First-principles data

o-HfO2 [Pca2_1], Ta–N complex (Ta(Hf)–N(O)), charge +2, at a 3-fold site of O, C1 symmetry
functional: r2SCAN meta-GGA
bond length N-O (at the defect): 1.550 Å
net spin moment: 0 μB